Simulation summary

Compound  Space group  System  Theory  Remark  CBM depth below vacuum [eV]
V2Ca2BaO8  R-3  (01-12)-oriented surface, O termination above Ca, O and V, from the bulk band edges  r2SCAN  -  2.5
MnSiN2  Pna21  (010) surface, ending in N over MnSi, from the bulk band edges  HSE06  -  1.7
HfPtBa2O6  Fm-3m  (100)-oriented surface, Ba2O2 termination above PtHfO4, from the bulk band edges  r2SCAN  -  0.8
CoBa2F6  I4/mmm  (001)-oriented surface, CoF2 termination above F, from the bulk band edges  r²SCAN+U  -  1.4
CdZnTe2  P3m1  (11-20) surface, ending in CdZnTe2 over CdZnTe2, from the bulk band edges  r²SCAN+rVV10  -  4.0
SmRb3P2S8  P2_1  (001)-oriented surface, Rb termination above S, from the bulk band edges  HSE06  4f levels left out  2.0
Bi2CaO4  C2/c  (11-1)-oriented surface, O termination above Bi, BiO, 2 O, O and Bi, from the bulk band edges  r2SCAN  -  2.6
Ge5Si11  P1  (001) surface, ending in Si over Ge, Si and Ge, from the bulk band edges  r2SCAN  -  4.1
WYN3  C2/c  (001)-oriented surface, N termination above 2 N, from the bulk band edges  r2SCAN  -  3.4
BiNiO5As  P-1  (100)-oriented surface, BiO termination above O, from the bulk band edges  HSE06  -  2.2
ZnMgSi2As4  I-4  (101)-oriented surface, a half-occupied layer of As termination above Mg, from the bulk band edges  HSE06  -  3.0
RhInCa2O6  P2_1/c  (010)-oriented surface, O termination above O, from the bulk band edges  r2SCAN  -  5.4
hafnium trisulfide (HfS3)  Cmcm  (010)-oriented surface, 2 S termination above Hf, from the bulk band edges  r²SCAN+rVV10  -  4.8
GaInCu2Te4  I-42m  (101)-oriented surface, In termination above Te, from the bulk band edges  r²SCAN+rVV10  -  4.4
NaRbO  P4/nmm  (100)-oriented surface, NaRbO termination above NaRbO, from the bulk band edges  HSE06  -  -0.4
Sn2Se3S  P-1  (10-1)-oriented surface, 2 Se (out of Sn2Se3) termination above Sn2Se (out of Sn2Se3) and S, from the bulk band edges  HSE06  -  5.8